First-principles data

transition-state theory on optB88-vdW//r2SCAN+rVV10 run on amorphous SiO2 with 4.1 OH per nm², reaction O-H* + MoCp2H2 → O-MoH(C5H5)2* + H2 (MoCp2H2 = bis(cyclopentadienyl)dihydridomolybdenum) at a full inhibitor layer of (dimethylamino)trimethylsilane (bound by SiMe3(NMe2) + H* → SiC3H9* + C2H7N; 2.8 per nm²), less one molecule per cell,, 1.45 nm² cell, gas at 10 Pa (remark: not checked against measurements; a spectator ligand has slipped on or left its metal; one patch of a glass that a learned potential made; the slab has a lower form; with estimated vibrations) finished: activation energy for reaction out of the adsorbed state from the Arrhenius equation at 250 °C = 2.29 eV, base-10 logarithm of the unimolecular rate constant from the adsorbed state in s⁻¹ at 250 °C = -9.3, log10 of the reverse rate constant in s⁻¹ at 250 °C = -5.1, log10 of the fraction of impinging molecules that react at 250 °C = -18.5